PET-OMat-S (machine-learned potential) predicts that the Cu-Fe-Co-Sn compound CuFeCoSn2 (space group Pmma, No. 51) has a ΔH_f of 0.00 eV/atom.

GGA-PBEsol gives the La-Cu-Zn compound La3Cu2Zn7 (space group C2/m, No. 12) (remark: doubtful: it relaxed to a cell whose proportions differ from the given one's by over 8%) a ΔH_f of -0.28 eV/atom.

SevenNet-0 (machine-learned potential) gives lanthanum gallium germanide (La3Ga3Ge) (space group Imm2, No. 44) a ΔH_f of -0.70 eV/atom.

SG4 gives Cd5Pb3Sn2Se4Te6 (space group C2) (remark: doubtful: it includes the strain energy of another functional's geometry) a ΔH_f of -0.32 eV/atom.

MACE-MPA-0 (machine-learned potential) gives InGaO3 (space group P61) a ΔH_f of -1.79 eV/atom.

r²SCAN+rVV10 gives scandium cobalt phosphide (ScCoP) (space group Pnma, No. 62) a ΔH_f of -1.17 eV/atom.

rMS-RPBEl gives the Pd-Au compound PdAu4 (space group I4/m, No. 87) (remark: doubtful: it includes the strain energy of another functional's geometry) a ΔH_f of -0.07 eV/atom.

r²SCAN predicts that SrBi2HfS6 (space group R3) has a ΔH_f of -1.21 eV/atom.